Relaxed structures from a DFT study of Pb on Al's site in GaAl7N8 (Cm)

They can include metastable forms and reference structures, such as a clean host or a free molecule. Learned potentials proposed many of the starting structures, and made any amorphous part.

A periodic cell (Al27Ga4N32Pb, charge +1), relaxed in r2SCAN with forces of up to 0.19 eV/Å left:
64
Lattice="-5.0094 -6.2314 -5.3961 5.0094 -6.2314 5.3961 -5.0098 -6.2314 5.3975" pbc="T T T"
Al -5.078 -7.829 -2.719
Al -2.488 -9.409 -1.799
N -4.377 -9.332 -1.841
N -4.644 -6.23 -1.795
Pb -2.509 -6.23 -1.797
N -6.913 -12.461 0.017
N -6.956 -9.322 -0.015
Ga -5.012 -9.339 -0.006
N -1.902 -9.336 0
N -1.902 -3.124 -0.001
N -1.874 -6.23 0.21
Al -7.517 -10.875 0.847
N -4.383 -10.93 0.896
Al -2.504 -10.905 0.883
N 0.612 -10.875 0.929
N -4.395 -7.751 0.924
N 0.623 -7.838 0.938
N 0.624 -4.622 0.938
N 0.612 -1.586 0.929
Al -2.506 -7.828 0.971
Al -2.506 -4.632 0.971
N -6.827 -14.186 2.599
N -6.827 -10.738 2.6
Al -4.933 -14.054 2.678
N -1.947 -14.031 2.686
Al -4.933 -10.87 2.678
N -1.947 -10.892 2.686
Al -0.068 -10.863 2.678
Al -5.003 -7.777 2.713
N -1.888 -7.804 2.737
Al 0.007 -7.791 2.712
N -1.888 -4.655 2.737
Al 0.006 -4.669 2.712
N -4.406 -15.595 3.607
Al -2.517 -15.575 3.603
N -4.42 -12.462 3.56
Al -2.497 -12.462 3.594
N 0.632 -9.36 3.556
N -4.405 -9.329 3.607
Al -2.517 -9.348 3.602
Al 2.521 -9.283 3.597
N -4.37 -6.23 3.565
Al -2.48 -6.23 3.604
N 0.593 -6.23 3.596
Al 2.497 -6.23 3.592
Al -5.003 -15.576 5.399
Ga -4.933 -12.462 5.442
N -1.951 -12.462 5.412
N -1.947 -9.37 5.381
Ga -0.002 -9.353 5.39
Al -5.003 -9.348 5.399
Al 0.007 -6.23 5.395
N 3.062 -6.23 5.388
Al -0.067 -12.461 5.451
Al -2.508 -7.817 6.243
Al -2.505 -14.024 6.316
Al -2.505 -10.899 6.316
N 0.614 -10.94 6.32
N 0.626 -7.761 6.292
Al 2.505 -7.786 6.279
N -1.888 -13.991 8.1
N -1.889 -10.932 8.1
Al 0.007 -10.915 8.109
Ga -0.002 -12.462 10.789

A periodic cell (Al27Ga4N32Pb, charge -1), relaxed in r2SCAN with forces of up to 0.28 eV/Å left:
64
Lattice="-5.0094 -6.2314 -5.3961 5.0094 -6.2314 5.3961 -5.0098 -6.2314 5.3975" pbc="T T T"
Ga -4.995 -6.241 -5.379
Al -5.14 -7.833 -2.709
Al -2.459 -9.383 -1.817
N -4.372 -9.327 -1.842
Pb -2.633 -6.246 -1.817
Al -2.461 -3.102 -1.813
N -6.917 -12.473 0.021
Al 0.005 -9.36 0.012
N -6.957 -9.316 -0.022
Ga -5.012 -9.338 -0.004
N -1.901 -9.336 -0.007
N -1.899 -3.147 -0.005
Al 0.006 -3.123 0.011
N -1.791 -6.242 0.283
Al -7.486 -10.876 0.888
N -4.384 -10.942 0.868
Al -2.521 -10.897 0.86
N -4.391 -7.752 0.934
N 0.62 -10.886 0.951
N 0.617 -7.87 0.954
Al -2.478 -7.805 0.968
Al -2.477 -4.678 0.968
N 0.619 -4.612 0.955
N 0.621 -1.596 0.95
N -6.714 -14.29 2.547
N -2.015 -14.13 2.633
N -2.017 -10.816 2.631
N -6.725 -10.668 2.556
Al -4.89 -14.055 2.684
Al -4.896 -10.894 2.687
Al -0.133 -10.879 2.688
Al -5.011 -7.793 2.721
Al 0.001 -7.809 2.717
Al 0.002 -4.674 2.718
N -1.889 -7.809 2.76
N -1.888 -4.675 2.76
N -4.4 -15.627 3.631
Al -2.533 -15.607 3.608
N -4.312 -12.474 3.559
Al -2.273 -12.473 3.604
N -0.196 -12.471 3.621
N 0.637 -9.386 3.553
N -4.404 -9.32 3.628
Al -2.536 -9.34 3.604
N -4.374 -6.242 3.575
Al -2.483 -6.242 3.615
N 0.592 -6.242 3.598
Al 2.495 -6.244 3.607
Ga -4.908 -12.472 5.416
N -1.948 -9.399 5.368
Ga -0.003 -9.376 5.391
Al -0.002 -6.242 5.396
N 3.072 -6.241 5.399
N -2.023 -12.473 5.53
Al -0.136 -12.471 5.466
Al -2.526 -14.045 6.35
N 0.619 -10.961 6.332
Al -2.474 -7.841 6.282
N 0.631 -7.772 6.261
Al 2.492 -7.818 6.256
Al -2.524 -10.899 6.351
N -1.894 -13.997 8.128
N -1.894 -10.954 8.129
Al -0.002 -10.921 8.118

A periodic cell (Al27Ga4N32Pb, charge -3), relaxed in r2SCAN with forces of up to 0.16 eV/Å left:
64
Lattice="-5.0094 -6.2314 -5.3961 5.0094 -6.2314 5.3961 -5.0098 -6.2314 5.3975" pbc="T T T"
Al -5.137 -7.87 -2.667
N -4.453 -9.406 -1.831
Al -2.521 -9.229 -1.766
Al -2.46 -3.15 -1.832
Pb -2.796 -6.418 -1.701
N -6.991 -9.311 -0.052
Ga -9.993 -12.475 0.023
Ga -5.052 -9.376 0.032
N -1.854 -9.374 0.015
N -1.885 -3.137 -0.008
Al 0.021 -3.127 0.024
N -1.725 -6.183 0.362
N -4.324 -10.974 0.847
Al -2.526 -7.783 0.828
Al -7.47 -10.889 0.934
Al -2.474 -10.902 0.868
N 0.633 -10.892 0.938
N 0.629 -7.869 0.944
N -4.457 -7.794 0.992
Al -2.482 -4.66 0.952
N 0.638 -4.604 0.966
N 0.628 -1.597 0.973
N -6.569 -10.435 2.421
N -6.658 -14.315 2.454
N -2.02 -14.135 2.618
N -1.974 -10.823 2.636
Al -4.881 -14.041 2.661
Al -4.868 -10.868 2.673
Al -0.044 -10.928 2.712
N -1.909 -7.806 2.707
Al -0.022 -7.815 2.691
Al -0.034 -4.706 2.706
Al -5.06 -7.841 2.755
N -1.922 -4.675 2.75
N 0.625 -9.37 3.55
N -4.399 -15.617 3.619
Al -2.541 -15.606 3.595
N -4.291 -12.466 3.55
Al -2.267 -12.471 3.613
N -0.279 -12.502 3.649
Al -2.503 -9.335 3.579
Al -2.501 -6.253 3.581
N 0.572 -6.256 3.584
N -4.396 -6.248 3.571
Al 2.477 -6.203 3.616
N -4.352 -9.315 3.675
Al -4.988 -15.598 5.407
Ga -4.893 -12.459 5.405
N -1.937 -9.396 5.351
Ga -0.002 -9.378 5.386
N -1.902 -6.237 5.383
Al 0.004 -6.245 5.384
N 3.091 -6.245 5.4
Al -0.148 -12.515 5.491
N -2.037 -12.464 5.564
N 0.66 -7.773 6.236
Al 2.511 -7.815 6.242
N 0.607 -10.972 6.334
Al -2.462 -7.822 6.264
Al -2.516 -14.058 6.376
Al -2.512 -10.875 6.379
Al -0.035 -10.907 8.129
N -1.934 -13.957 8.171
N -1.923 -10.895 8.167

A periodic cell (Al27Ga4N32Pb, charge -3, atomic moments summing to 1 μB), relaxed in r2SCAN with forces of up to 0.38 eV/Å left:
64
Lattice="-5.0094 -6.2314 -5.3961 5.0094 -6.2314 5.3961 -5.0098 -6.2314 5.3975" pbc="T T T"
Ga -4.991 -6.242 -5.377
Al -5.115 -7.83 -2.7
Al -7.531 -9.385 -1.793
N -4.412 -9.362 -1.845
Al -2.486 -9.305 -1.801
Pb -2.859 -6.242 -1.794
Al -2.484 -3.179 -1.802
Ga -5.028 -9.355 0.007
N -6.965 -9.337 -0.028
N -1.884 -9.345 0.001
N -1.884 -3.138 0.001
N -1.684 -6.243 0.396
N -4.346 -10.956 0.848
Al -7.492 -10.922 0.933
Al -2.494 -10.895 0.857
N 0.604 -10.877 0.932
Al -2.498 -7.785 0.901
Al -2.497 -4.699 0.903
N 0.604 -1.607 0.933
N 0.649 -7.881 0.954
N -4.425 -7.773 0.966
N 0.65 -4.601 0.957
N -6.627 -14.382 2.488
N -6.624 -10.561 2.484
N -2.011 -14.14 2.629
N -2.01 -10.807 2.63
Al -4.87 -14.057 2.675
Al -4.868 -10.887 2.676
Al -0.105 -10.885 2.695
Al -5.038 -7.817 2.744
N -1.91 -7.811 2.733
Al -0.022 -7.799 2.693
N -1.91 -4.674 2.736
Al -0.023 -4.687 2.694
N -4.378 -15.624 3.642
N -4.283 -12.473 3.554
Al -2.272 -12.474 3.61
N -0.299 -12.472 3.621
N 0.599 -9.353 3.552
N -4.375 -9.321 3.645
Al -2.52 -9.33 3.605
N -4.387 -6.242 3.572
Al -2.492 -6.244 3.585
N 0.579 -6.243 3.582
Al 2.482 -6.242 3.612
Al -4.997 -15.582 5.405
Ga -4.877 -12.471 5.414
Al -4.997 -9.365 5.405
N -1.955 -9.379 5.37
Ga -0.018 -9.36 5.402
N -1.896 -6.242 5.379
Al 0.003 -6.242 5.383
N 3.079 -6.242 5.4
Al -0.104 -12.473 5.46
N -2.015 -12.474 5.56
N 0.662 -7.759 6.244
Al -2.483 -7.795 6.329
Al 2.514 -7.821 6.254
Al -2.502 -14.067 6.37
Al -2.501 -10.881 6.372
N 0.586 -10.943 6.361
Al -0.028 -10.899 8.138
N -1.917 -14.005 8.165
N -1.916 -10.94 8.166

A periodic cell (Al27Ga4N32Pb, charge -2, atomic moments summing to 0.5 μB), relaxed in r2SCAN with forces of up to 0.22 eV/Å left:
64
Lattice="-5.0094 -6.2314 -5.3961 5.0094 -6.2314 5.3961 -5.0098 -6.2314 5.3975" pbc="T T T"
Ga -4.99 -6.239 -5.375
Al -5.142 -7.853 -2.691
N -4.412 -9.368 -1.842
Al -2.489 -9.304 -1.791
Pb -2.737 -6.375 -1.76
Al -2.458 -3.122 -1.82
Ga -5.022 -9.35 0.008
N -1.874 -9.355 0.005
N -6.967 -9.318 -0.024
N -1.892 -3.137 -0.005
Al 0.013 -3.124 0.015
N -1.754 -6.195 0.327
N -4.356 -10.954 0.859
Al -7.478 -10.887 0.922
Al -2.499 -10.898 0.863
N 0.626 -10.887 0.943
N 0.623 -7.867 0.948
Al -2.504 -7.786 0.886
N -4.426 -7.77 0.968
Al -2.482 -4.66 0.965
N 0.631 -4.605 0.96
N 0.622 -1.597 0.959
N -6.677 -14.318 2.484
N -6.656 -10.587 2.519
N -2.019 -14.135 2.629
N -1.995 -10.82 2.632
Al -4.881 -14.049 2.671
Al -4.883 -10.884 2.684
Al -0.091 -10.906 2.697
Al -5.03 -7.808 2.742
N -1.901 -7.802 2.72
Al -0.011 -7.814 2.703
Al -0.015 -4.691 2.71
N -1.904 -4.673 2.759
N -4.396 -15.621 3.627
Al -2.534 -15.608 3.611
N -4.298 -12.472 3.556
Al -2.274 -12.472 3.609
N -0.246 -12.49 3.636
N 0.633 -9.381 3.55
N -4.378 -9.316 3.648
Al -2.519 -9.334 3.583
N 0.582 -6.251 3.589
N -4.385 -6.239 3.576
Al -2.492 -6.246 3.598
Al 2.486 -6.222 3.61
Al -4.995 -15.594 5.409
Ga -4.901 -12.461 5.409
N -1.943 -9.399 5.35
Ga -0.003 -9.375 5.386
N -1.904 -6.239 5.399
Al 0.001 -6.242 5.389
N 3.08 -6.242 5.399
N -2.029 -12.467 5.547
Al -0.138 -12.492 5.477
N 0.646 -7.771 6.246
N 0.61 -10.964 6.335
Al -2.47 -7.833 6.267
Al 2.501 -7.814 6.251
Al -2.522 -14.05 6.363
Al -2.517 -10.884 6.363
N -1.91 -13.978 8.148
Al -0.019 -10.911 8.125
N -1.91 -10.92 8.15

A periodic cell (Al27Ga4N32Pb, atomic moments summing to 0.8 μB), relaxed in r2SCAN with forces of up to 0.23 eV/Å left:
64
Lattice="-5.0094 -6.2314 -5.3961 5.0094 -6.2314 5.3961 -5.0098 -6.2314 5.3975" pbc="T T T"
Al -5.103 -7.837 -2.71
Al -2.481 -9.413 -1.803
N -4.379 -9.34 -1.838
N -4.833 -6.243 -1.783
Pb -2.547 -6.235 -1.799
N -6.918 -12.473 0.023
Al 0.005 -9.355 0.009
N -6.957 -9.319 -0.024
Ga -5.014 -9.345 -0.002
N -1.903 -9.345 0.004
N -1.903 -3.137 0.003
Al 0.005 -3.128 0.009
Ga 0.003 -0.009 0.008
N -1.84 -6.242 0.29
Al -7.507 -10.874 0.862
N -4.381 -10.942 0.887
Al -2.51 -10.911 0.88
N 0.611 -10.885 0.939
N 0.622 -7.856 0.948
N -4.399 -7.761 0.937
N 0.622 -4.627 0.949
N 0.611 -1.598 0.94
Al -2.499 -7.827 0.979
Al -2.5 -4.656 0.977
N -6.779 -14.28 2.558
N -6.778 -10.667 2.557
Al -4.931 -14.068 2.679
N -1.976 -14.063 2.675
Al -4.931 -10.879 2.68
N -1.975 -10.884 2.675
Al -0.091 -10.879 2.687
Al -5.01 -7.79 2.723
Al 0 -7.806 2.717
Al 0 -4.678 2.718
N -1.891 -7.821 2.756
N -1.892 -4.664 2.755
N -4.405 -15.614 3.62
Al -2.527 -15.59 3.606
N -4.4 -12.474 3.561
Al -2.46 -12.474 3.6
Al -2.526 -9.358 3.608
N 0.63 -9.374 3.558
N -4.404 -9.333 3.62
Al 2.529 -9.304 3.592
N -4.372 -6.242 3.574
Al -2.481 -6.242 3.611
N 0.587 -6.242 3.601
Al 2.491 -6.243 3.603
Ga -4.941 -12.472 5.441
N -1.978 -12.474 5.444
N -1.949 -9.397 5.374
Ga -0.004 -9.37 5.392
Al -0.001 -6.241 5.401
N 3.064 -6.242 5.396
Al -0.09 -12.473 5.457
Al -2.513 -14.037 6.331
N 0.609 -10.954 6.333
Al -2.513 -10.911 6.331
Al -2.498 -7.84 6.258
N 0.628 -7.773 6.282
Al 2.499 -7.804 6.276
N -1.894 -13.99 8.113
N -1.894 -10.957 8.114
Al -0.001 -10.926 8.119

A periodic cell (Al27Ga4N32Pb, charge +1), relaxed in r2SCAN with forces of up to 0.23 eV/Å left:
64
Lattice="-5.0094 -6.2314 -5.3961 5.0094 -6.2314 5.3961 -5.0098 -6.2314 5.3975" pbc="T T T"
Al -5.003 -7.783 -2.7
N -4.371 -9.344 -1.864
Al -2.488 -9.352 -1.822
N -4.417 -6.224 -1.796
Al -2.517 -6.266 -1.739
N -6.885 -9.176 -0.101
Ga -4.936 -9.31 -0.026
N -1.948 -9.338 -0.012
Al -0.062 -9.306 -0.026
Al -5.001 -6.22 0.016
N -1.949 -6.241 0.035
Ga -0.003 -6.23 0.005
N -1.892 -3.102 0.039
Al 0.01 -3.115 0.01
Pb -7.509 -10.907 0.914
N -4.432 -10.935 0.922
Al -2.509 -10.9 0.903
N 0.383 -10.874 0.922
Al -2.507 -7.795 0.915
N 0.619 -7.832 0.916
N -4.387 -7.742 0.933
Al -2.494 -4.668 0.915
N 0.614 -4.644 0.92
N 0.619 -1.575 0.918
N -6.909 -14.006 2.698
Al -5.007 -14.015 2.702
N -1.885 -14.001 2.684
Al -4.932 -10.907 2.748
N -1.947 -10.9 2.713
Al -5.007 -7.789 2.702
N -1.886 -7.816 2.685
Al 0.008 -7.799 2.695
N -1.899 -4.668 2.716
Al 0.004 -4.672 2.697
Al -0.068 -10.902 2.752
N -6.83 -10.908 2.914
Al -2.517 -15.546 3.535
Al -2.489 -6.263 3.536
N -4.418 -15.578 3.601
N -4.37 -12.482 3.575
Al -2.488 -12.471 3.609
N 0.627 -9.354 3.561
N -4.405 -9.327 3.611
Al -2.515 -9.338 3.605
N -4.382 -6.23 3.564
N 0.607 -6.234 3.57
Al 2.496 -6.226 3.57
Al 2.517 -9.31 3.662
N -1.824 -6.399 5.3
N -1.893 -12.438 5.402
N -1.95 -9.372 5.397
Ga -0.004 -9.353 5.407
Al 0.08 -6.268 5.374
Ga 4.937 -6.276 5.363
N 3.003 -6.236 5.38
Al -2.505 -13.955 6.304
Al -2.503 -10.909 6.303
N 0.627 -10.932 6.324
Al -2.504 -7.848 6.303
N 0.624 -7.775 6.33
Al 2.503 -7.788 6.311
N -1.899 -14.026 8.095
N -1.889 -10.909 8.091
Al 0.006 -10.906 8.096

A periodic cell (Al27Ga4N32Pb, charge -1), relaxed in r2SCAN with forces of up to 0.35 eV/Å left:
64
Lattice="-5.0094 -6.2314 -5.3961 5.0094 -6.2314 5.3961 -5.0098 -6.2314 5.3975" pbc="T T T"
Al -4.999 -7.766 -2.717
N -4.385 -9.341 -1.905
Al -2.516 -9.324 -1.864
N -4.411 -6.208 -1.806
Al -2.484 -6.222 -1.757
Al -2.457 -3.109 -1.749
N -2.026 -9.238 -0.093
N -6.82 -9.139 -0.143
Ga -4.922 -9.346 -0.025
Al -0.139 -9.298 -0.046
N -1.955 -6.232 0.043
Ga -0.01 -6.237 -0.004
N -1.892 -3.101 0.05
Pb -7.647 -10.942 0.913
N -4.326 -10.937 0.91
Al -2.284 -10.891 0.891
N -0.218 -10.865 0.904
Al -2.539 -7.776 0.897
N 0.625 -7.849 0.896
N -4.403 -7.731 0.931
Al -2.498 -4.665 0.907
N 0.613 -4.641 0.902
N 0.633 -1.561 0.899
N -1.886 -7.837 2.648
N -6.908 -13.988 2.673
Al -5.01 -14.017 2.693
N -1.881 -13.985 2.665
Al -4.891 -10.905 2.723
Al -0.137 -10.899 2.744
Al -5.008 -7.785 2.694
Al 0.008 -7.812 2.676
N -1.903 -4.668 2.698
Al -0.005 -4.67 2.677
N -2.02 -10.9 2.817
N -6.72 -10.899 3.004
Al -2.452 -6.276 3.547
N 0.612 -6.233 3.517
Al 2.484 -6.241 3.534
N -4.413 -15.578 3.599
Al -2.491 -15.54 3.553
N -4.369 -12.507 3.578
Al -2.504 -12.483 3.629
N 0.636 -9.366 3.55
N -4.399 -9.298 3.614
Al -2.527 -9.324 3.623
N -4.368 -6.228 3.559
N -1.707 -6.491 5.217
N 2.941 -6.311 5.316
Ga 4.891 -6.273 5.349
Al 0.002 -12.457 5.4
N -1.896 -12.439 5.416
N -1.948 -9.38 5.41
Al -5.004 -9.337 5.396
Ga -0.006 -9.348 5.396
Al 0.124 -6.256 5.362
Al -2.482 -13.999 6.277
Al -2.504 -10.911 6.297
N 0.622 -10.935 6.317
Al -2.469 -7.806 6.264
N 0.63 -7.793 6.334
Al 2.491 -7.799 6.303
N -1.896 -14.034 8.077
N -1.884 -10.903 8.085
Al 0.016 -10.904 8.097

A periodic cell (Al27Ga4N32Pb, charge -3), relaxed in r2SCAN with forces of up to 0.43 eV/Å left:
64
Lattice="-5.0094 -6.2314 -5.3961 5.0094 -6.2314 5.3961 -5.0098 -6.2314 5.3975" pbc="T T T"
Al -5.038 -7.813 -2.678
N -4.353 -9.362 -1.861
Al -2.496 -9.334 -1.765
N -4.41 -6.264 -1.759
Al -2.456 -3.165 -1.801
Al -2.498 -6.255 -1.745
Al -4.899 -12.448 0.017
Ga -5.059 -9.419 0.03
Al -0.016 -9.371 0.016
N -1.92 -9.281 -0.022
Al -5.046 -6.285 0.046
Ga -0.012 -6.243 0.022
N -1.903 -3.143 -0.006
Al -0.006 -3.111 0.016
Ga -0.038 -0.069 -0.024
N -1.954 -6.26 0.062
Pb -7.276 -10.603 0.727
Al -2.515 -7.828 0.926
Al -2.495 -4.685 0.909
N 0.578 -4.628 0.949
N 0.655 -1.6 0.931
N -4.082 -11.096 1.018
Al -2.186 -10.982 0.964
N -0.14 -10.949 0.967
N -4.37 -7.777 0.958
N 0.607 -7.829 0.951
N -1.872 -13.957 2.418
N -6.897 -14.01 2.717
Al -5 -14.029 2.703
Al -4.835 -10.975 2.726
N -1.884 -7.851 2.702
Al -5.001 -7.83 2.694
Al 0.004 -7.831 2.716
N -1.909 -4.658 2.718
Al -0.013 -4.664 2.737
Al -0.091 -10.955 2.784
N -1.949 -10.97 2.924
N -6.729 -10.974 2.964
Al -2.524 -15.439 3.42
Al 2.494 -6.24 3.523
N -4.424 -15.6 3.581
N -4.327 -12.562 3.639
N 0.647 -9.389 3.568
N -4.395 -9.343 3.635
N -4.361 -6.258 3.55
Al -2.463 -6.275 3.583
N 0.605 -6.246 3.554
Al -2.509 -9.381 3.655
Al -2.408 -12.669 3.754
N -1.817 -14.571 4.807
N 3.039 -6.334 5.241
N -1.762 -6.438 5.282
Ga -0.017 -9.387 5.408
N -1.952 -9.312 5.444
N -1.889 -12.229 5.561
Al 2.468 -7.791 6.163
Al -2.521 -13.846 6.273
N 0.638 -10.96 6.333
Al -2.475 -7.766 6.317
N 0.604 -7.816 6.311
Al -2.539 -10.789 6.375
N -1.898 -14.056 8.06
N -1.885 -10.878 8.133
Al 0.01 -10.927 8.105

A periodic cell (Al27Ga4N32Pb, charge -2, atomic moments summing to 0.5 μB), relaxed in r2SCAN with forces of up to 0.21 eV/Å left:
64
Lattice="-5.0094 -6.2314 -5.3961 5.0094 -6.2314 5.3961 -5.0098 -6.2314 5.3975" pbc="T T T"
Al -5.01 -7.778 -2.71
N -4.378 -9.348 -1.905
Al -2.513 -9.317 -1.857
Al -7.518 -9.355 -1.786
N -4.428 -6.226 -1.792
Al -2.493 -6.188 -1.806
Al -2.457 -3.121 -1.765
Al -0.138 -9.303 -0.057
N -2.03 -9.225 -0.088
N -6.777 -9.077 -0.125
Ga -4.911 -9.343 -0.014
Al -5.009 -6.231 0.011
N -1.964 -6.229 0.022
Ga -0.022 -6.234 -0.023
N -1.896 -3.096 0.049
Pb -7.756 -10.983 0.773
N -4.303 -10.938 0.913
Al -2.278 -10.89 0.898
N -0.273 -10.868 0.888
Al -2.531 -7.76 0.901
N 0.619 -7.847 0.893
N -4.388 -7.726 0.938
Al -2.495 -4.664 0.897
N 0.612 -4.643 0.897
N 0.623 -1.567 0.899
N -6.908 -13.989 2.679
Al -5.012 -14.005 2.687
N -1.888 -14.01 2.686
Al -4.881 -10.9 2.726
Al -0.095 -10.909 2.719
Al -5.013 -7.799 2.686
N -1.889 -7.811 2.657
Al 0 -7.805 2.678
N -1.89 -4.668 2.678
Al -0.004 -4.671 2.673
N -2.003 -10.9 2.831
N -6.666 -10.879 3.05
N -4.399 -6.244 3.532
N 0.618 -6.23 3.516
Al 2.486 -6.242 3.542
N -4.438 -15.563 3.579
N -4.348 -12.509 3.575
Al -2.486 -12.489 3.637
N 0.63 -9.359 3.553
N -4.375 -9.289 3.617
Al -2.508 -9.314 3.627
Al -2.475 -6.232 3.591
N -1.667 -6.563 5.213
N 2.933 -6.322 5.323
Ga 4.888 -6.274 5.333
N -1.896 -12.429 5.43
N -1.949 -9.385 5.421
Al -5.011 -9.342 5.385
Ga -0.006 -9.344 5.399
Al 0.135 -6.259 5.369
Al -2.484 -13.989 6.29
Al -2.508 -10.909 6.301
N 0.622 -10.935 6.318
Al -2.472 -7.807 6.279
N 0.643 -7.797 6.339
Al 2.497 -7.809 6.32
N -1.9 -14.029 8.085
N -1.89 -10.901 8.089
Al 0.012 -10.902 8.097

A periodic cell (Al27Ga4N32Pb, atomic moments summing to 0.8 μB), relaxed in r2SCAN with forces of up to 0.12 eV/Å left:
64
Lattice="-5.0094 -6.2314 -5.3961 5.0094 -6.2314 5.3961 -5.0098 -6.2314 5.3975" pbc="T T T"
Al -4.994 -7.771 -2.709
N -4.369 -9.34 -1.886
Al -2.493 -9.339 -1.841
N -4.412 -6.216 -1.796
Al -2.503 -6.247 -1.739
Al -2.475 -3.082 -1.73
N -6.855 -9.109 -0.149
Ga -4.94 -9.319 -0.031
N -1.977 -9.315 -0.041
Al -0.086 -9.297 -0.035
Al -5 -6.219 0.012
N -1.952 -6.244 0.048
Ga -0.004 -6.229 0.001
N -1.887 -3.084 0.053
Pb -7.544 -10.925 0.917
N -4.406 -10.938 0.92
Al -2.47 -10.892 0.9
N 0.204 -10.856 0.918
Al -2.515 -7.795 0.907
N 0.628 -7.834 0.909
N -4.386 -7.733 0.932
Al -2.486 -4.66 0.909
N 0.618 -4.635 0.914
N 0.633 -1.57 0.911
N -6.903 -13.996 2.691
Al -5.003 -14.01 2.696
N -1.874 -13.982 2.67
N -1.971 -10.896 2.735
Al -5.003 -7.786 2.698
N -1.878 -7.83 2.66
Al 0.013 -7.799 2.686
N -1.896 -4.664 2.708
Al 0.003 -4.669 2.688
Al -4.918 -10.901 2.75
Al -0.086 -10.897 2.75
N -6.767 -10.9 3.024
Al -2.506 -15.533 3.529
Al -2.473 -6.271 3.527
N 0.619 -6.228 3.546
N -4.414 -15.571 3.596
N -4.358 -12.489 3.574
Al -2.482 -12.471 3.617
N 0.635 -9.352 3.557
N -4.391 -9.309 3.615
Al -2.509 -9.329 3.611
N -4.374 -6.226 3.554
Al 2.5 -6.223 3.555
N -1.76 -6.492 5.225
N -1.888 -12.424 5.408
N -1.947 -9.383 5.401
Al -4.998 -9.336 5.404
Ga 0.001 -9.347 5.404
Al 0.092 -6.266 5.361
Ga 4.931 -6.267 5.359
N 2.983 -6.242 5.359
Al -2.492 -13.959 6.295
Al -2.501 -10.906 6.304
N 0.636 -10.932 6.321
Al -2.483 -7.833 6.286
N 0.638 -7.773 6.332
Al 2.508 -7.776 6.31
N -1.892 -14.023 8.093
N -1.878 -10.901 8.088
Al 0.018 -10.899 8.094

A periodic cell (Al27Ga4N32Pb, charge +1), relaxed in r2SCAN with forces of up to 0.19 eV/Å left:
64
Lattice="-5.0094 -6.2314 -5.3961 5.0094 -6.2314 5.3961 -5.0098 -6.2314 5.3975" pbc="T T T"
Al -5.009 -7.852 -2.697
N -4.372 -9.37 -1.84
Al -2.482 -9.358 -1.816
Al -2.44 -6.267 -1.777
Al -2.408 -3.082 -1.772
N -4.339 -6.401 -1.697
N -1.956 -12.454 -0.006
N -1.901 -9.356 -0.002
N -6.954 -9.331 -0.015
Ga -5.015 -9.336 -0.017
N -1.942 -6.239 0.028
Ga -0.005 -6.228 0.022
N -1.885 -3.111 0.034
Al 0.007 -3.119 0.025
Al -5.01 -6.262 0.062
Al -7.436 -10.911 0.864
N -4.449 -10.935 0.911
Al -2.577 -10.9 0.855
N -4.384 -7.782 0.937
Al -2.498 -7.804 0.914
N 0.613 -7.832 0.928
Al -2.502 -4.671 0.908
N 0.622 -4.644 0.928
N 0.615 -1.576 0.925
N -6.894 -14.032 2.695
Al -5.009 -14.019 2.692
N -1.892 -14.012 2.707
N -6.938 -10.91 2.705
Al -5.013 -10.907 2.705
N -2.12 -10.903 2.698
Pb 0.01 -10.898 2.697
Al -5.009 -7.788 2.694
N -1.89 -7.806 2.707
Al 0.002 -7.729 2.703
N -1.895 -4.669 2.7
Al 0.003 -4.67 2.701
N -4.37 -6.241 3.522
N -4.407 -15.567 3.564
Al -2.509 -15.579 3.584
N -4.432 -12.471 3.575
Al -2.557 -12.503 3.623
N -4.463 -9.34 3.612
Al -2.579 -9.308 3.617
Al -2.481 -6.231 3.588
N 0.603 -6.205 3.592
Al 2.501 -6.221 3.579
N 0.711 -9.171 3.67
Al -5.009 -15.542 5.336
Ga -5.022 -6.274 5.324
N -1.905 -12.465 5.396
N -1.959 -9.344 5.391
N -1.888 -6.25 5.385
Al 0.006 -6.239 5.384
Ga -0.012 -9.312 5.462
N -4.317 -17.111 6.103
Al -2.502 -14.024 6.306
Al -2.499 -10.907 6.301
N 0.611 -10.933 6.304
Al -2.5 -7.78 6.306
Al 2.513 -7.782 6.309
N 0.628 -7.732 6.333
N -1.884 -14.001 8.091
N -1.883 -10.91 8.088
Al 0.011 -10.906 8.089

A periodic cell (Al27Ga4N32Pb, charge -1), relaxed in r2SCAN with forces of up to 0.37 eV/Å left:
64
Lattice="-5.0094 -6.2314 -5.3961 5.0094 -6.2314 5.3961 -5.0098 -6.2314 5.3975" pbc="T T T"
Al -4.972 -7.814 -2.683
N -4.367 -9.38 -1.875
Al -2.482 -9.351 -1.826
Al -2.395 -6.256 -1.792
Al -2.358 -3.095 -1.787
N -4.226 -6.484 -1.654
Ga -5.017 -9.315 -0.058
N -1.889 -9.366 -0.013
N -6.94 -9.303 -0.038
Al -4.967 -6.276 0.02
N -1.929 -6.235 0.048
Ga -0.01 -6.243 0.047
Al -0.004 -3.097 0.047
N -1.878 -3.112 0.057
N -4.52 -10.933 0.794
Al -2.64 -10.901 0.841
Al -7.384 -10.909 0.869
N -4.371 -7.798 0.949
Al -2.487 -7.812 0.906
N 0.624 -7.846 0.927
Al -2.5 -4.671 0.906
N 0.641 -4.639 0.915
N 0.622 -1.564 0.928
N -6.885 -14.054 2.664
Al -5.022 -14.038 2.681
N -1.878 -13.995 2.703
N -6.838 -10.91 2.697
Al -4.786 -10.909 2.695
N -2.68 -10.894 2.684
Pb -0.095 -10.896 2.69
Al -5.019 -7.767 2.688
N -1.875 -7.82 2.703
Al 0.038 -7.767 2.711
N -1.89 -4.67 2.699
Al 0.008 -4.671 2.684
N -4.403 -15.576 3.532
N -4.365 -6.233 3.499
Al -2.507 -15.57 3.574
N -4.496 -12.557 3.627
Al -2.617 -12.494 3.609
Al -2.643 -9.305 3.609
Al -2.481 -6.24 3.58
N 0.604 -6.199 3.561
Al 2.5 -6.23 3.569
N -4.532 -9.254 3.663
N 0.82 -9.097 3.704
Al -4.97 -15.576 5.33
Al -0.004 -6.255 5.346
Ga -4.984 -6.23 5.334
N -1.887 -12.46 5.371
N -1.944 -9.351 5.369
Ga 0.028 -9.309 5.409
N -1.88 -6.277 5.362
N 3.063 -6.214 5.379
N -4.208 -17.105 6.013
Al -2.494 -14.015 6.29
Al -2.478 -10.909 6.284
N 0.616 -10.937 6.295
Al -2.496 -7.79 6.289
Al 2.519 -7.773 6.302
N 0.634 -7.718 6.338
N -1.873 -13.98 8.061
N -1.879 -10.91 8.08
Al 0.015 -10.908 8.073
